DFT results

## KReCl5F (space group #107)
DFT-PBEsol results
heat of formation: -1.21 eV atom⁻¹

## RbWCl6 (space group #166)
optPBE-vdW results
remark: doubtful: a missing or small moment may come from starting with too little spin, or none
electronic DOS in a window of about ±0.4 eV centered on the Fermi energy: 0.889 states/eV per atom

## Rh3Si(101) surface (space group #140), 4.3 Å film
DFT-HSE06 results
remark: doubtful: it includes the strain energy of another functional's geometry
surface formation energy: 2.14 J/m^2

## Pb6S2SeTe3 (space group #5), neutral O interstitial (O_i), 36-atom cell, from the pure elements
DFT-HSE06 results
remark: doubtful: it includes the strain energy of another functional's geometry
defect formation enthalpy ΔHf: 0.94 eV

## Ti2CSi (space group #194), neutral C self-interstitial (C_i), 32-atom cell, from the pure elements
DFT-HSE06 results
remark: doubtful: it includes the strain energy of another functional's geometry
defect formation enthalpy ΔHf: 0.67 eV

## cubic NaNbO3
DFT-HSE06 results
lattice parameter along the a axis: 3.930 Å
crystallographic density Dx: 4.484 g/cm3
average nearest-neighbour interatomic distance: 2.128 Å
mean interatomic distance between sodium and its 12 nearest neighbouring atoms: 2.779 Å
experimental value: a = 3.9 Å (E2_1 (perovskite type), listed as cubic, diffraction); NaNbO3 (orthorhombic, Pbcm): density = 4.55 g/cm³

## BaCa2Mg (space group #123)
DFT-r2SCAN results
lattice parameter along the a axis: 3.993 Å
cell length c: 10.63 Å

## Ba2NiN2(001) surface (space group #139), 18.9 Å film
DFT-PBEsol results
calculated energy band gap: 0.00 eV

## ZrV3Mo2N6 (space group #156), neutral vanadium-site vacancy (v_V) (site 2 of 3), 48-atom cell
PBEsol+DMFT results
maximum dynamically screened moment of a d shell in the paramagnetic state: 0.412 μ_B
maximum instantaneous local moment of a d shell: 1.735 μ_B

## ThCr2Si2-type SrCo2Si2
DFT-r2SCAN results
volume per atom: 16.5 Å³ per atom

## MgCuSnS4 (space group #74), Sb substituting for Mg (Sb_Mg), 1 in 4
DFT-r2SCAN results
lattice parameter along the a axis: 7.335 Å
b: 7.399 Å
cell length c: 10.40 Å
mean dopant-site bond length (CN = 6): 2.556 Å
per-atom volume change ΔV/V0: 1.542 %

## SrCa3Zn2 (space group P4mm), Au substituting for Zn (next to 4 Ca and 4 Sr), 1 in 8
r2SCAN+D3(BJ)-ATM+SOC results
substitution energy E_sub: -1.23 eV